At the hybrid DFT (HSE06) level, the (010) face of Y3Sc2AlN6 (space group C2/m) (9.8 Å slab) shows an E_vac − E_CBM of 1.57 eV.
According to r2SCAN+rVV10, a sheet of TiSnPtSe6 (space group P312) (1L) has a mean nearest-neighbour (NN) spacing of 2.546 Å, a thickness between the outermost atoms of 2.983 Å and a lattice parameter along the a axis of 6.378 Å.
According to r2SCAN+D4, an Al dopant on a B site (Al_B) (site 2 of 2) in InGa2B2As5 (space group R3m) (1 out of 8) has a substitution energy E_sub of -2.05 eV.
At the DFT (r2SCAN) level, a neutral Cu vacancy defect (Vac_Cu) (site 2 of 2) in MnNiCu2 (space group I-4m2) (supercell of 32 atoms) shows a DOS near E_F (about ±0.4 eV) of 0.409 states/eV per atom, a spin polarisation near the Fermi level of -16.38 %, a net spin magnetization integrated over the cell of 35.03 μ_B and a highest spin moment of any atom of 3.880 μ_B.